Computed values

RbZn2Cl5 (C2, No. 5) by DFT-PBEsol => elastic Debye temperature 132.7 K
V2Al (I4/mmm, No. 139) by DFT-HSE06 => elastic Debye temperature 618.7 K
LaWO4 (Cmmm) by DFT-HSE06 => elastic Debye temperature 377.8 K
Mg2HgS2Te (Imm2), on the lattice of Cd2HgS2Te by DFT-PBEsol => elastic Debye temperature 212.3 K
ZrRuCoGe (F-43m, No. 216) by DFT-PBEsol => elastic Debye temperature 336.1 K
SrHOCl (C2/m) by DFT-r2SCAN => elastic Debye temperature 243.4 K
PdO2F (C222_1, No. 20) by DFT-PBEsol => elastic Debye temperature 330.8 K
Ru8GaGe2 (Immm, No. 71) by DFT-r2SCAN => elastic Debye temperature 354.7 K
TaCo (Pnma, No. 62) by DFT-HSE06 => elastic Debye temperature 389.1 K
Zr4HfWN6 (C2/m, No. 12) by DFT-PBEsol => elastic Debye temperature 414.7 K
Y2Ga3 (Cmcm) by DFT-PBEsol => elastic Debye temperature 353.5 K
GeSiO4 (Cmmm), on the lattice of SnSiO4 by DFT-HSE06 => elastic Debye temperature 758.9 K
HfTiO4 (Cmmm, No. 65) by DFT-PBEsol => elastic Debye temperature 581.2 K
TaW5 (C2/m) by DFT-HSE06 => elastic Debye temperature 367.6 K
Ga4AlAsSb4 (Imm2, No. 44) by PET-OMat-S (machine-learned potential) => elastic Debye temperature 263.2 K
Tl2CdSiS4 (I-42m) by DFT-r2SCAN => elastic Debye temperature 167.8 K
Cd4SeSTe2 (Aem2, No. 39) by DFT-PBEsol => elastic Debye temperature 176.8 K
Na5AuAs2 (R-3m, No. 166) by DFT-PBEsol => elastic Debye temperature 188.7 K
SrZn2YTe4 (P2/m, No. 10) by DFT-PBEsol => elastic Debye temperature 181.8 K
In3GaAl2Sb6 (Pmm2, No. 25) by PET-MAD-S 1.6 (machine-learned potential) => elastic Debye temperature 219.8 K
ZrIr2Pd (P4/mmm, No. 123) by vdW-DF-cx => elastic Debye temperature 389.3 K
Ir2Pb (Pnma) by DFT-r2SCAN => elastic Debye temperature 208.7 K
TaNb2MoC4 (Cm, No. 8) by DFT-PBEsol => elastic Debye temperature 693.6 K
L12 CoPt3 by DFT-r2SCAN => elastic Debye temperature 315.2 K